Within DFT-r2SCAN, the Si_Ta substitutional defect at the (10-12) twin boundary in WC-type TaN (segregation site: most open Ta, boundary area per solute atom = 0.69 nm²) (remark: not checked against measurements) is found to have a segregation energy relative to a substitutional site in bulk TaN (negative = favorable segregation) of -1.99 eV.